Formula; Symmetry; System; Theory; Remark; Surface energy γ [J m⁻²]
(111) cubic TmFePd6 surface; Fm-3m, no. 225; -; DFT (r2SCAN); -; 1.52
CaSiO3; Imma; (112) surface; DFT (r2SCAN); -; 1.07
(100) cubic Co8B surface; Fm-3m, no. 225; -; DFT (r2SCAN); -; 2.20
TiMoCo2Ge2; I-42d; (001) surface, no spin; r2SCAN+rVV10; -; 3.09
(103) tetragonal ThMnSiN surface; P4/nmm, no. 129; -; DFT (r2SCAN); -; 1.24
(102) tetragonal CdIn2GeAs4 surface; I-42m, no. 121; -; r2SCAN+rVV10; -; 0.70
orthorhombic TeO3 (tellurium trioxide); Fddd, no. 70; (110) surface plane; DFT (r2SCAN); -; 0.50
(211) cubic Sn4PoSe3 surface; Pm-3m, no. 221; -; r2SCAN+rVV10; perhaps lowered by a distortion; 0.28
rhombohedral In(OH)3 (indium hydroxide); R-3, no. 148; (11-20) surface plane; r2SCAN+rVV10; -; 0.95
(11-26) rhombohedral InSn3Sb surface; R3m, no. 160; -; r2SCAN+rVV10; -; 0.74
orthorhombic PdF4 (palladium tetrafluoride); Fdd2, no. 43; (011) surface plane; DFT (r2SCAN); may be polar; 0.39
VW4Si3; I4/mcm; (211) surface; DFT (r2SCAN); -; 2.54
tetragonal Mg3Sb2 (magnesium antimonide); I4_1/acd, no. 142; (114) surface plane; DFT (r2SCAN); -; 0.54
(10-1) monoclinic SnNb2SbO7F surface; P2_1, no. 4; -; DFT (r2SCAN); -; 0.59
(100) tetragonal VRu3Si2 surface; P4/nmm, no. 129; -; DFT (r2SCAN); -; 1.93
(100) orthorhombic MnFe6Si surface; Cmmm, no. 65; -; DFT (r2SCAN); -; 2.31